First-principles data

* interstitial H near the interface of Si3N4 on Si(001), 1.6 Å into the Si from interface 2, bonded to 2 Si at charge +1, bonded to 1 Si at charge -1: r²SCAN (remark: one site in one model; one charge is only metastable; the same calculation in HSE06 missed its lab check) E(+1/0) − E$_{V}$, with E$_{V}$ of Si 0.93 eV, E(+1/-1) − E$_{V}$, with E$_{V}$ of Si 0.84 eV